DFT results

GAM predicts that triclinic Ta4As5P3 (No. 1) has an energy of mixing from TaP2 and TaAs2 in the C2/m structure of 32.45 meV/atom.